Calculated properties

Q: What does PBEsol on HSE06 geometries give for a defect pair of a substitutional Li impurity at the Ga site and a substitutional In impurity at the Ga site in monoclinic gallium(III) oxide (charge -1, spin 1/2, on the Ga site with 4 O at a mean 1.84 Å and the Ga site with 6 O at a mean 2.00 Å, about C1 symmetry, nucleus: Ga with 6 O at 1.92 to 2.07 Å, 1.98 Å from the atom with the most spin) (remark: the isotropic part lacks core polarization)?
A: The ⁶⁹Ga isotropic hyperfine coupling is -68.3 MHz and the anisotropic part (A∥ − a_iso)/2 of the ⁶⁹Ga hyperfine interaction is -0.74 MHz.

Task: estimate the r2SCAN+rVV10 result for the reaction GeH3CH3(g) → GeH2CH3* + H* (dissociative adsorption) at the two atoms of one dimer (bare Ge and bare Ge) on 2×1 reconstruction of the clean Ge(001) surface (slab model with a 2.56 nm² lateral cell).
Answer: new Ge-Ge bond length in the product 2.42 Å and product-state bond length of the newly formed H–Ge bond 1.54 Å

Task: estimate the optB88-vdW//rev-vdW-DF2 result for the reaction Ru(tmm)(CO)3* → Ru(CO)3* + tmm* on Ru(10-15) precovered with 8.9 CO per nm² (1.69 nm² cell, tmm: trimethylenemethane) (remark: the same calculation in rev-vdW-DF2 missed its lab check on clean surfaces' barriers; the saddle has no imaginary mode on a rigid slab; the clean surface's value is doubtful).
Answer: coverage-induced shift of the transition-state energy from its clean-surface value, both relative to the gas phase 2.42 eV

Task: estimate the DFT-HSE06 result for a normal Si–N bond at the polar-face nitrided SiO2/4H-SiC interfaces (1.6 Å into the amorphous SiO2 from interface 1, the Si face, (0001), of 4H-SiC against nitrided SiO2, total charge 0, reaction: Si-N + HF → Si-F + H-N) (remark: one path at one site in one model; may include a change elsewhere in the stack; not checked against measurements).
Answer: forward activation energy 1.27 eV, backward barrier 1.32 eV and EFS − EIS -0.05 eV